DFT results

crystal, case, theory, remark, adsorption energy E_ads (negative = exothermic) [eV]
H2Se/Si(100)-(2×1) with OH and H on opposite ends of each dimer and every OH on the same side of the row, "non-dissociative adsorption, θ = 0.85 nm⁻²", ωB97M-V//r2SCAN+rVV10, not checked against measurements, -0.35
Cu(acac)2 adsorbed on α-cristobalite SiO2(101) with 4.9 single silanols per nm², "non-dissociative adsorption, θ = 0.61 nm⁻²", RPBE-D3//r2SCAN+rVV10, the same calculation in r2SCAN+rVV10 missed its lab check, -1.46
"adsorption system of W(CO)6 on hydroxylated TiO2(001) (anatase), 4.7 terminal OH nm^-2", "non-dissociative adsorption, θ = 0.78 nm⁻²", RPBE-D3//r2SCAN+rVV10, not checked against measurements; the real surface's reconstruction is left out, -0.58
"ZnEt2 adsorbed on Ru(0001), with a full layer of H in fcc hollows", "non-dissociative adsorption, θ = 0.63 nm⁻²", r2SCAN+rVV10, not checked against measurements, -0.63